TaAuAl (No. 129); PET-OMat-S (machine-learned potential); bulk modulus 138 GPa
YScSe<sub>2</sub> (No. 160); PET-OMat-S (machine-learned potential) (remark: without LO-TO splitting); highest phonon wavenumber at q = 0 (without LO–TO splitting) 232 cm⁻¹
Tl2ZnSnSe4 (I-42m), (100) surface, 8.0 Å film; HSE06; computed minimum direct band gap 1.700 eV
Ni<sub>2</sub>CuAl (No. 166); PBEsol; electronic density of states near the Fermi level (within about 0.4 eV) 1.040 states/eV per atom; highest spin moment of any atom 0.290 Bohr magnetons
Na<sub>2</sub>CdGeSe<sub>4</sub> (No. 82), neutral vacant Na site (Va<sub>Na</sub>) (site 1 of 2), pure-element reservoirs, 32-atom supercell; PBEsol; energy of formation 2.71 eV
CdHg<sub>2</sub>S<sub>3</sub> (No. 44), (100) surface plane, 8.3 Å slab; WC (remark: doubtful: it includes the strain energy of another functional's geometry); surface energy 0.35 J/m²
Mg8SiSn3 (Pm-3m), Ga substituting for Sn, 1 in 6; HSE06 (remark: doubtful: it includes the strain energy of another functional's geometry); energy of substitution 0.54 eV
Cu<sub>2</sub>CdSiS<sub>3</sub>Se (No. 8), As dopant on a S site (As<sub>S</sub>) (site 1 of 2), site fraction 1/12; LDA (remark: doubtful: it includes the strain energy of another functional's geometry); energy of substitution 1.89 eV
Ca<sub>3</sub>Zn<sub>2</sub>Ga (No. 164), (11-20) surface plane, 7.7 Å slab; MACE-MPA-0 (machine-learned potential); surface energy 0.61 J/m²
ordered LiBa<sub>0.5</sub>Ca<sub>0.5</sub>P (No. 164), (11-20) surface plane, 4.4 Å slab; HSE06; surface energy 0.69 J/m²
Ca<sub>3</sub>Pd<sub>2</sub> (No. 148); r2SCAN; cell parameter a 8.922 angstrom; cell parameter along the c axis 16.88 angstrom; vs experiment: a = 8.939, c = 16.9 Å (hR45)
Ir<sub>4</sub>Pt<sub>2</sub>Al<sub>3</sub>Co<sub>3</sub> (No. 139); PBEsol; crystallographic density D<sub>x</sub> 14.91 g/cm^3; mean nearest-neighbour distance 2.603 angstrom; cell parameter a 3.854 angstrom; cell parameter along the c axis 21.25 angstrom; mean separation ⟨d⟩ between aluminum and its 12 closest neighbors 2.653 angstrom; mean separation ⟨d⟩ between cobalt and its 12 closest neighbors 2.653 angstrom
NbSe<sub>2</sub> (No. 194), P dopant on a Se site (P<sub>Se</sub>) (site 2 of 2), site fraction 1/32; r2SCAN+D3(BJ) (remark: doubtful: the cells may differ in a second way, such as a distortion that only some of them made, so their differences needn't come from the stated change); electronic density of states near the Fermi level (within about 0.4 eV) 0.581 states/eV per atom
Al<sub>2</sub>SiSe (No. 122); LDA; C<sub>33</sub> 98.32 GPa; C<sub>44</sub> 41.15 GPa; Γ-point frequency of the computational cell's topmost phonon branch 470.9 cm⁻¹; Poisson's ratio from the Hill-averaged bulk and shear moduli 0.289; isotropic aggregate V<sub>P</sub> 6.102 km/s; speed of sound (shear waves, polycrystal) 3.326 km/s
Ba<sub>2</sub>Au (No. 140), (100) surface plane, 15.7 Å slab; PET-MAD-S 1.6 (machine-learned potential); surface energy 0.39 J/m²
Sc<sub>4</sub>Pd<sub>2</sub>AuIn (No. 166); PBEsol; bulk modulus 108 GPa